We ran DFT-PBEsol on Nb3C (Cmcm) and found that its ΔH_f is -0.16 eV atom⁻¹. When Ta4CoCuAl4 (#38) is calculated with PET-OMat-S (machine-learned potential), the ΔH_f is -0.23 eV atom⁻¹. We ran rVV10 on TlCdFCl2 (#11) and found that its ΔH_f is -1.54 eV atom⁻¹. We ran optB88-vdW on WPtAg (#129) and found that its ΔH_f is -0.12 eV atom⁻¹.